Simulation summary

Q: What does HSE06//r2SCAN+rVV10 give for initially bare Si$_{0.5}$Ge$_{0.5}$(100)-p(2×2) with buckled dimers after adsorption of 9.8 Cl per nm² (surface unit cell of 1.23 nm²) (remark: a rebuilt layer, which a real surface needn't reach; one random arrangement of the alloy; r2SCAN+rVV10 missed its lab check on level shifts)?
A: The E$_{HOMO}$ of the slab's top half (vs. vacuum level) is -5.85 eV and the E$_{LUMO}$ − E$_{vac}$ for the upper half of the slab is -4.41 eV.

Q: What does r2SCAN give for a Ga atom (neighbours O at 1.85, 1.86 and 1.93 Å; H at 1.54 Å; nearest metal Ga at 3.03 Å; 1.54 Å from the defect) at an O vacancy holding one H (charge -1; as H on metal; the missing O was bonded to 1 Ga and 3 Zn; nearest metals Zn at 1.8 Å, Zn at 1.9 Å, Zn at 1.9 Å, Ga at 2.3 Å and Zn at 3.2 Å) in amorphous Ga-Zn oxide (Ga:Zn = 1:2) (remark: such values missed their lab check; a learned potential made the glass; metals trap two of the electrons, and in HSE06 such forms are almost never as stable as charge +1)?
A: The ⁷¹Ga QCC (C_Q) is -21.4 MHz and the quadrupolar asymmetry is 0.85.

Task: estimate the r2SCAN result for a substitutional H on an O site in amorphous tin zinc oxide (Sn/Zn = 1/1) (remark: a learned potential made the glass; not checked against measurements; in r2SCAN it would probably ionise first at some sites).
Answer: site-to-site standard deviation of the minimum single-hop barrier from metal-bound H to a hydroxyl, q = +1 0.37 eV

Q: What does LAK on r2SCAN geometries give for an O atom (bonded to 4 Zn; 3.42 Å from the defect) at interstitial H (charge -1; as a hydroxyl; nearest metals Zn at 2.5 Å, Zn at 2.5 Å, Zn at 2.5 Å, Zn at 2.8 Å and Ga at 3.2 Å) in amorphous indium gallium zinc oxide with an atomic ratio of In:Ga:Zn = 1:1:4 (remark: such values missed their lab check; a learned potential made the glass; it may ionize in a larger cell; metals trap two of the electrons, and in HSE06 such forms are almost never as stable as charge +1; the sign means little, as η is near 1)?
A: The C_Q(¹⁷O) is 2.23 MHz.

Task: estimate the r2SCAN on r2SCAN+rVV10 geometries result for a surface Cu atom (bonded to 9 Cu, and to Al of the adsorbate; level with the adsorbate-free surface's top heavy atom; one of 2 alike) beside intact adsorbed AlMe2(OiPr) on pristine Cu(111) (coverage = 0.67/nm2).
Answer: atoms-in-molecules (AIM) charge on Cu in the ground state -0.15 e and final-state partial charge on Cu from Bader analysis, including the charge of the core hole 0.34 e

Task: estimate the rev-vdW-DF2 result for the conversion of adsorbed CH$_3$C(CH)(CH$_3$)NH$_2$ and adsorbed oxygen into adsorbed CH$_3$C(C)(CH$_3$)NH$_2$ and adsorbed OH on W(110) (remark: this method missed its lab check).
Answer: reaction barrier referenced to the separately adsorbed reactants 1.33 eV

Q: What does r2SCAN+rVV10 give for the reaction Hf* + 4 F* + 3 Ga(NMe2)3(g) → Hf vacancy + HfF(NMe2)3(g) + 3 GaF(NMe2)2(g) at a top Hf atom (originally bonded to 6 F; already out on the surface, 6.3 Å from its lattice site) on fluorinated ($\bar{1}$11) facet of m-HfO$_2$ carrying 18.3 F per square nanometre (reconstructed surface, 1.31 nm² cell) (remark: this method missed its lab check on which materials etch; the last uptake includes an O atom's return to its site; the surface has many rebuilt forms, and lower ones may exist; the surface is metastable, as it has a lower form)?
A: The overall reaction energy, normalised to the number of atoms removed is 3.84 eV.

Q: What does HSE06 give for Zn on Ga's site next to interstitial H in β-Ga2O3 [C2/m] (charge +1, spin 1/2, on the Ga site with 4 O at a mean 1.84 Å, about C1 symmetry, nucleus: Ga with 6 O at 1.92 to 2.06 Å, 2.04 Å from the atom with the most spin) (remark: the isotropic part lacks core polarization)?
A: The isotropic hyperfine parameter a(⁶⁹Ga) is -46.4 MHz and the dipolar hyperfine coupling T(⁶⁹Ga) (A∥ = A$_{iso}$ + 2T) is -0.18 MHz.

Task: estimate the HSE06 result for S migration by the vacancy mechanism in rutile GeO2 [P42/mnm] (path: the lowest for long-range travel, on O's site, paired with a vacancy of O, charge 0) (remark: a rival form or path lies close; not checked against measurements).
Answer: migration volume (positive if pressure raises the barrier) 13.9 Å³, strain derivative of the migration barrier for biaxial strain in the (001) plane (tensile positive) -289 meV/%, min. dE_m/dε over orientations (uniaxial stress ∥ [100], tensile ε > 0) -93 meV/% and highest change in migration barrier per unit tensile strain over all orientations, uniaxial stress along [100] -66 meV/%

Task: estimate the HISS result for Pb$_{Mg}$ in magnesium oxide [Fm$\bar{3}$m] (μ$_{tot}$(q = +2) = 0 μB, μ$_{tot}$(q = +1) = 1 μB) (remark: such values missed their lab check).
Answer: E$_{em}$^vert (e⁻ capture, initial q = +2) 2.46 eV, vertical photoionisation energy for electron release from charge state +1 5.66 eV, classical (Franck-Condon) emission energy for radiative hole capture at charge +1 2.15 eV and optical ionization energy (vertical) for hole detrapping from charge +2 5.35 eV

Q: What does ωB97M-V/SMD//B3LYP-D4 with 12 explicit outer waters plus a DLPNO-CCSD(T) correction found without them give for the deprotonation of [Au(C$_2$H$_3$O$_2$)(H$_2$O)] to [Au(C$_2$H$_3$O$_2$)(OH)]⁻ and H⁺ in aqueous solution (ligand, in any protonation state: acetate) (remark: the same calculation in ωB97M-V/SMD missed its lab check; the method's mean absolute error on like measurements is 1.9 log units)?
A: The pKa value at 25 °C is 7.0.

Task: estimate the HSE06 result for Be$_{Al}$ in alpha-alumina [R$\bar{3}$c] (charge 0, spin 1/2, about C1 symmetry, nucleus: O with 4 Al at 1.87 to 2.03 Å, 2.46 Å from the atom with the most spin).
Answer: N$_p$↑ − N$_p$↓ in the atom's PAW sphere 0.115 electrons

Task: estimate the LDA result for orthorhombic antipolar HfO$_2$ (space group No. 61, Pbca) containing beryllium on 3.12% of its cation sites and charge-balancing oxygen vacancies on 1.56% of its O sites (epitaxially strained to the (111) plane of the polar phase at 0% biaxial strain, in its own lowest-energy orientation, single Hf$_{31}$BeO$_{63}$ SQS) (remark: not checked against measurements).
Answer: theoretical E$_{gap}$ (counting any defect levels) 3.67 eV

Task: estimate the DD-r2SCAN result for a vacancy of As next to interstitial H in zinc-blende GaAs [F-43m] (net spin 1 μB at charge -1 and 0 μB at charge -2) (remark: one charge is never the lowest (negative U); the same atoms are lower as another defect; one vibration describes it poorly; from an extrapolated curve; such barriers missed their lab check, and real ones can be far lower).
Answer: Marcus barrier for conduction-band electron capture by the -1 charge state 0.03 eV, ΔE$_b$ for hole capture, q = -2 (classical, from potential energy curves along the configuration coordinate) 0.76 eV and non-radiative hole-capture barrier by Marcus theory, starting from charge state -2 0.06 eV

Q: What does LAK on r2SCAN geometries give for a Zn atom (bonded to 3 O at 1.87 to 1.93 Å) in non-crystalline In-Zn oxide of metal composition In:Zn = 1:1 (defect-free, melt-quenched sample 5) (remark: such values missed their lab check; a learned potential made the glass)?
A: The ⁶⁷Zn quadrupolar coupling constant C_Q is 52.2 MHz.

Q: What does rev-vdW-DF2 give for O atom adsorbed on Mo(321) at an I precoverage of 6.3 nm⁻² (1.11 nm² surface supercell)?
A: The sum of net atomic Bader charges over the adsorbate is -1.08 e, the work function shift upon adsorption is -0.09 eV and the wavenumber of the stiffest harmonic adsorbate mode is 528 cm-1.